r2SCAN+rVV10//rev-vdW-DF2 run on Ru(C2H5)Cp(CO)2 adsorbed on Ru(0001) precovered with 5.0 C2H5 per nm², 1.59 nm² cell (remark: the same calculation in rev-vdW-DF2 missed its lab check on clean surfaces; the layer rearranges into a higher form than its reference, and a lower one may exist; the search may have missed a lower arrangement of the layer; it binds differently on the clean surface) finished: change in adsorption energy relative to the clean surface (positive = weaker binding) = 1.70 eV
r2SCAN+rVV10//rev-vdW-DF2 run on MoO2Br2 adsorbed on Mo(321) precovered with 10.8 H per nm², 1.11 nm² cell (remark: the same calculation in rev-vdW-DF2 missed its lab check on clean surfaces; it may split as it lands; a ligand has nearly left the adsorbed molecule; an adsorbed state may be short-lived) finished: change in adsorption energy relative to the clean surface (positive = weaker binding) = 1.54 eV